Computed values

1. Ge3 Mo1 N4 (C2): r²SCAN formation energy -0.23 eV/atom
2. Sb2 Sn3 Zn1 (Pmma): r2SCAN+rVV10 formation energy -0.04 eV/atom